Computed values

1. Pb3Zn3S5Te (space group P3m1): LDA (remark: doubtful: it includes the strain energy of another functional's geometry) formation energy -0.46 eV per atom
2. Ni<sub>2</sub>NBr (space group #187): SevenNet-0 (machine-learned potential) formation energy 0.45 eV per atom
3. Ag<sub>3</sub>NaS<sub>2</sub> (space group #72): PBEsol formation energy -0.30 eV per atom
4. cubic double perovskite ScPb<sub>2</sub>SbO<sub>6</sub>: r2SCAN formation energy -2.05 eV per atom
5. CsCl-type RhMg (space group Pm-3m): SCAN formation energy -0.54 eV per atom
6. ordered CdS<sub>0.5</sub>Se<sub>0.5</sub> (space group #38): PET-OMAD-S (machine-learned potential) (remark: doubtful: it includes the strain energy of another functional's geometry) formation energy -0.39 eV per atom
7. vanadium monoselenide (space group #225), starting from the halite prototype: PW91 (remark: not the ground state; doubtful: it includes the strain energy of another functional's geometry) formation energy -0.29 eV per atom
8. FeCoNi (space group #44): SevenNet-l3i5 (machine-learned potential) formation energy -0.08 eV per atom
9. KY2CuS4 (space group Cmcm): PBE (remark: doubtful: it includes the strain energy of another functional's geometry) formation energy -1.69 eV per atom
10. Sn<sub>2</sub>CSi (space group #156): PBE formation energy 0.68 eV per atom
11. TaNbW2As8 (space group Cm): PBEsol formation energy -0.34 eV per atom
12. Pb<sub>2</sub>Si<sub>3</sub>C<sub>3</sub>Sn<sub>2</sub> (space group #156): r2SCAN+rVV10 (remark: doubtful: it includes the strain energy of another functional's geometry) formation energy 0.36 eV per atom
13. Zr2Mo5CrN8 (space group P2/m): LDA (remark: doubtful: it includes the strain energy of another functional's geometry) formation energy -1.06 eV per atom
14. CaH2 (space group Fm-3m): r2SCAN+rVV10 formation energy -0.66 eV per atom [experiment: CaH2 (Pnma): formation enthalpy = -186.2 kJ/mol (298 K)]
15. Ta<sub>3</sub>W<sub>5</sub> (space group #47): AM05 formation energy -0.08 eV per atom
16. ordered Hf<sub>0.5</sub>Zr<sub>0.5</sub>N (space group #164): r2SCAN formation energy -1.96 eV per atom